DFT results

We ran HSE06 (partly with r2SCAN force constants) + T-matrix and Boltzmann transport on the point defect F$_\text{C}$ in 4H-SiC (polytype 4H, site C_h, q = +3, carrier scattering excluded, direction-averaged) (remark: the same calculation in r2SCAN missed its lab check on dopants that give free carriers; the defect's scattering is probably a little low; rough, as a distortion around the defect is nearly unstable) and found that its k$_L$ (300 K, defect conc. 1e17 cm⁻³) is 468 W m-1 K-1, its κ$_L$ at room temperature with 1 × 10¹⁸ defects/cm³ is 445 W m-1 K-1, its lattice thermal conductivity at room temperature for a defect concentration of 1 × 10¹⁹ cm⁻³ is 359 W m-1 K-1 and its lattice thermal conductivity (LTC) with 1 × 10^20 defects/cm^3 at room temperature is 192 W m-1 K-1.